Within PET-MAD-S 1.6 (machine-learned potential), Ca2AuIn (P4/mmm) is found to have a bulk modulus of 44 GPa. Within BEEF-vdW, PdAgO2 (Pmmm) (biaxially strained by +2% in the (001) plane, cell otherwise fixed) is found to have a lowest optical phonon at the zone centre (negative if imaginary) of 103.3 cm⁻¹.